Calculated properties

With r²SCAN, we obtain for R-3c α-Ga$_2$O$_3$ with 1.56% Ta_Ga (Ta concentration 6.5×10²⁰ cm⁻³) (periodic array of neutral dopants, at the undoped r2SCAN lattice, site symmetry 1) (remark: not checked against measurements; another form is close in energy, and other methods may prefer it) a change from spin-orbit coupling in the Fermi level's depth in the band (undoped host with as many electrons in rigid bands) of 0.000 eV.

With r²SCAN, we obtain for substitutionally Cl-doped MgZnO$_2$ (Pmc21, 6.25% of O sites, 2.6×10²¹ cm⁻³) (ordered alloy, periodic array of neutral dopants, site beside 2 Mg and 2 Zn, at the undoped r2SCAN lattice, site symmetry m) (remark: not checked against measurements; another form is close in energy, and other methods may prefer it) a change from spin-orbit coupling in the Fermi level's depth in the band (undoped host with as many electrons in rigid bands) of -0.001 eV.

With r²SCAN, we obtain for α-Ga$_2$O$_3$:Zr (R-3c) with Zr_Ga on 3.12% of Ga sites, 1.3×10²¹ cm⁻³ (periodic dopants in the neutral charge state, lattice vectors of the r2SCAN-relaxed undoped host) (remark: not checked against measurements) a change from spin-orbit coupling in the Fermi level's depth in the band (undoped host with as many electrons in rigid bands) of 0.000 eV.

Calculations on ZnSe (F-43m) at a substitutional Li doping level of 3.4×10²⁰ cm⁻³ (Zn-site dopant fraction x = 1.56%) (periodic dopants in the neutral charge state, lattice vectors of the r2SCAN-relaxed undoped host) with r²SCAN (remark: not checked against measurements) yield a change from spin-orbit coupling in the Fermi level's depth in the band (undoped host with as many holes in rigid bands) of 0.066 eV.

With r2SCAN on r2SCAN+rVV10 geometries, we obtain for 2H-stacked MoS$_2$ (P63/mmc) in which antimony substitutes for 2.08% of the sulfur atoms (impurity density 7.7×10²⁰ cm⁻³) (layered bulk, ordered array of neutral dopants, undoped r2SCAN+rVV10 cell) (remark: not checked against measurements) a change from spin-orbit coupling in the Fermi level's depth in the band (undoped host with as many holes in rigid bands) of 0.000 eV.

Calculations on Cd-substituted GaSb (F-43m, Ga-site dopant fraction 6.25%, dopant concentration 1.1×10²¹ cm⁻³) (neutral dopants in a periodic supercell, undoped r2SCAN+rVV10 lattice parameters) with r²SCAN (remark: not checked against measurements) yield a change from spin-orbit coupling in the Fermi level's depth in the band (undoped host with as many holes in rigid bands) of 0.197 eV.

With r²SCAN, we obtain for Zn2SnO4 (P4122) with F on 1.56% of the O sites (7.7×10²⁰ cm⁻³) (periodic array of neutral dopants, site beside 3 Zn and 1 Sn, at the undoped r2SCAN lattice, site symmetry 1) (remark: not checked against measurements; another form is close in energy, and other methods may prefer it) a change from spin-orbit coupling in the Fermi level's depth in the band (undoped host with as many electrons in rigid bands) of 0.000 eV.

With r2SCAN on r2SCAN+rVV10 geometries, we obtain for 2H-WSe$_2$ (space group P63/mmc) doped with 2.0×10²¹ cm⁻³ antimony occupying 6.25% of the selenium sites (layered bulk, ordered array of neutral dopants, undoped r2SCAN+rVV10 cell) (remark: not checked against measurements) a change from spin-orbit coupling in the Fermi level's depth in the band (undoped host with as many holes in rigid bands) of -0.028 eV.

With r²SCAN, we obtain for Zn2SnO4 (P4122) with H on 1.56% of the O sites (7.7×10²⁰ cm⁻³) (periodic array of neutral dopants, site beside 3 Zn and 1 Sn, at the undoped r2SCAN lattice, site symmetry 1) (remark: not checked against measurements) a change from spin-orbit coupling in the Fermi level's depth in the band (undoped host with as many electrons in rigid bands) of 0.000 eV.